[r2SCAN ΔSCF on HSE06 geometries] amorphous ZrO2 on amorphous Al2O3, Zr atom (bonded to 4 O at 1.96 to 2.12 Å; 2.0 Å from the defect's centre; 0.7 Å into the amorphous ZrO2 from the interface) at an O vacancy (charge 0; 1.1 Å into the amorphous Al2O3 from the interface) in a stack (remark: atoms' shifts narrowly missed their lab check; one small model of the interface): Zr 3d chemical shift relative to the same atom in the absence of the defect = -0.73 eV
[optB88-vdW//rev-vdW-DF2] reaction Sc(acac)3* → Sc(acac)2* + acac* on Al/Sc-terminated Al3Sc(111) precovered with 1.5 acac per nm², 2.03 nm² cell, acac: acetylacetonate (remark: the same calculation in rev-vdW-DF2 missed its lab check on clean surfaces' barriers; the saddle has no imaginary mode on a rigid slab; DFT didn't follow the whole path): activation energy (E_a) relative to the adsorbed reactant state = 0.97 eV, apparent activation barrier, referenced to the gas-phase reactant = -1.78 eV, change in apparent activation energy relative to the clean surface, both measured from the gas phase = 0.79 eV